According to DFT (r2SCAN), a Si dangling bond (backed by two Si and one Ge, a centre of the Pb family) near the interface of SiO2 on biaxially strained Si0.5Ge0.5(001) (in-plane lattice constant of Si) (0.9 Å into the Si0.5Ge0.5 from interface 1, total charge 0, reaction: Si-H + HF → Si-F + H2) (remark: one path at one site in one model; the products have a lower arrangement; not checked against measurements) has a FS energy vs. lone neutral passivated center and HF(g) of -0.81 eV.
At the HISS level, a near-interface Ga dangling bond with three N back-bonds at SiO2 on both polar faces of GaN (0.7 Å into the GaN from interface 1, the Ga face, (0001), of GaN against SiO2, total charge 0, reaction: among the atoms of Ga-H + HF, a step that breaks Ga-O and F-H and forms Ga-F and H-H) (remark: one path at one site in one model; the H2 is bound to the site; an end point may not be fully relaxed; the path dips below its end; not checked against measurements) shows a FS energy vs. lone neutral passivated center and HF(g) of -0.75 eV.